Calculated properties

- hydrogenated a-C containing 36 atom % H (C$_{96}$H$_{54}$ supercell), one HF molecule, at the minimum-energy site of one simulation cell, centre 2.75 Å from the closest atom of the guest-free glass, closest contact H···C = 2.04 Å: rev-vdW-DF2 on r²SCAN+rVV10 geometries (remark: not checked against measurements; the glass is a bond-switching model) solution energy (from the free gas, negative if bound) -0.54 eV
- OH-terminated amorphous SiO$_{2}$ (4.1 OH nm⁻²), reaction OH* + PhPO3H2 → C6H6O3P* + H2O (PhPO3H2 = phenylphosphonic acid), in-plane cell area 1.45 nm², pressure of the gas 10 Pa: transition-state theory on optB88-vdW//r²SCAN+rVV10 (remark: r2SCAN+rVV10 missed its lab check on sticking probabilities; one patch of a glass that a learned potential made; the slab has a lower form) log10 of the net rate per site in s⁻¹, ignoring competing reactions (150 °C) 2.4, log10 of the net rate per site in s⁻¹, ignoring competing reactions (250 °C) 4.0, log10 of the net rate per site in s⁻¹, ignoring competing reactions (350 °C) 4.1, log10 of the net rate per site in s⁻¹, ignoring competing reactions (450 °C) 3.4
- antipolar orthorhombic (Pbca) HfO$_{2}$ doped with 12.5 cat.% Ti, zero external stress, random alloy modelled by one Hf$_{28}$Ti$_{4}$O$_{64}$ SQS: DFT-PBEsol (remark: not checked against measurements) shortest edge of the pseudocubic cell 4.952 Å, middle edge of the pseudocubic cell 5.017 Å, longest edge of the pseudocubic cell 5.186 Å
- gas-phase dissociative electron attachment e⁻ + CrMe2 → CrMe + CH3⁻: B2GP-PLYP-D3(BJ)//ωB97X-D3(BJ) (remark: not checked against measurements) thermochemical threshold energy at 0 K 1.98 eV